Simulation summary

At the DFT-r2SCAN level, VNi15Sn4 [P4/mmm] shows a theoretical bandgap energy of 0.00 eV.
At the DFT-HSE06 level, AgAsRb2 [Cmcm] shows a theoretical bandgap energy of 1.70 eV.
In the lab, KBr (Fm-3m) shows a band gap of 7.6 eV. At the DFT-HSE06 level, rock-salt KBr [Fm-3m] shows a theoretical bandgap energy of 5.68 eV.
According to GW (G₀W₀@HSE06), La3N2Sb [Pmmn] has a theoretical bandgap energy of 0.32 eV.
According to G0W0 with spin-orbit coupling, Mg2HgTe2Se [Cmc21] has a theoretical bandgap energy of 2.43 eV.
At the DFT-r2SCAN level, Co2ZnZr3 [P4/mmm] shows a theoretical bandgap energy of 0.00 eV.
According to r2SCAN+U, MoNaO2 [R-3m] has a theoretical bandgap energy of 3.53 eV.
At the r2SCAN+rVV10 level, Rb2Na4Ni2O5 [Pnnm] shows a theoretical bandgap energy of 1.26 eV.